Computed values

Cs2 H5 Rb3 (space group C2/m) / DFT (r2SCAN) / enthalpy of formation: -0.24 eV atom⁻¹